First-principles data

When Hf3AlN [Cmcm] is calculated with r2SCAN, the volume is 16.6 Å³ per atom.

When ordered In0.75Ga0.25As0.5Sb0.5 [Pmm2] is calculated with HSEsol (remark: doubtful: the step to a band edge, which was taken from another method's bands, may not hold here), the computed band gap is 0.00 eV.